DFT results

| Formula | Symmetry | Theory | Remark | ΔE relative to the B1 phase [meV/atom] |
|---|---|---|---|---|
| hexagonal AlN | P6̄m2, hexagonal | PBEsol+D3 | - | 697.0 |
| hexagonal AgCl | P6₃mc, hexagonal | DFT-PBEsol | - | 14.70 |
| cubic SnSe | F4̄3m, cubic | PBEsol0 | doubtful: it includes the strain energy of another functional's geometry | 356.5 |
| hexagonal VSe | P6₃mc, hexagonal | DFT-PBE | doubtful: it includes the strain energy of another functional's geometry | 59.13 |